Computed values

With rev-vdW-DF2, we obtain for Ge_{Si} (site 4 of 6) in Si11C (space group No. 115) (1/44 substitution) a DOS near EF (about ±0.4 eV) of 0.053 states/eV per atom.

Calculations on NbTi2Si2C5 (space group No. 156) with BEEF-vdW yield a DOS near EF (about ±0.4 eV) of 0.325 states/eV per atom.

Calculations on Cu_{Co} (12-fold site) in Ti4Co7Ge3Si3 (space group No. 160) (1/14 substitution) with DFT-LDA yield a DOS near EF (about ±0.4 eV) of 0.735 states/eV per atom.

Calculations on Cr_{Mo} (site 1 of 2) in WTiMo2S8 (space group No. 156) (1/6 substitution) with HSE06+D3(BJ) yield a DOS near EF (about ±0.4 eV) of 0.089 states/eV per atom.

Calculations on VNb2TaC4 (space group No. 123) with r2SCAN+SOC (remark: doubtful: the cells may differ in a second way, such as a distortion that only some of them made, so their differences needn't come from the stated change) yield a DOS near EF (about ±0.4 eV) of 0.450 states/eV per atom.

Calculations on In_{Ge} (site 1 of 6) in SnGe15 (space group No. 111) (6.67% In-doped) with OFR2 yield a DOS near EF (about ±0.4 eV) of 0.157 states/eV per atom.

Calculations on N_{i}^{×} in Sc2Ag3 (space group No. 139) (periodic cell with 25 atoms) with GGA-PBEsol yield a DOS near EF (about ±0.4 eV) of 0.640 states/eV per atom.

Calculations on Y4Ir3Au (space group No. 123) with HSE06 hybrid DFT yield a DOS near EF (about ±0.4 eV) of 0.416 states/eV per atom, a Voigt–Reuss–Hill shear modulus of 45.08 GPa, an aggregate Young's modulus Y (VRH) of 120.6 GPa, an elastic constant C11 of 158.1 GPa, an elastic constant C12 of 113.5 GPa and an elastic constant C13 of 91.73 GPa.